Simulation summary

EuCd(OH)2Cl2 [P3m1] by DFT (r2SCAN) => volume 16 Å³ per atom